Computed values

- GeSe (germanium(II) selenide) (Cmcm), gap: own, wavelength: 589, thickness: 500: r2SCAN+rVV10 (with PBE's spin-orbit coupling added) computed E<sub>g</sub>^dir − E<sub>g</sub> (with SOC) 0.37 eV